BaAlBr$_6$ (Fm-3m, No. 225), on the lattice of CaAlBr6 by HSE06 => calculated VBM–CBM gap 0.00 eV
Ti6IrBi (Pm-3), at a pressure of 1.5 GPa by vdW-DF-C09 => density of states within about 0.2 eV of the Fermi energy 1.126 states/eV per atom